We ran r²SCAN on the lanthanum iridium tin germanide LaIr2SnGe (space group #67) and found that its density of electronic states g(E) within roughly 0.4 eV on either side of the Fermi level is 0.540 states/eV per atom.
We ran HSE06 on Ge substituting for O (5-fold site) in YAlO3 (space group Pnma) (1 in 24) (remark: doubtful: a label or description may not fit the structure that was computed) and found that its mean distance between the dopant and its 2 nearest neighbours is 2.177 angstrom.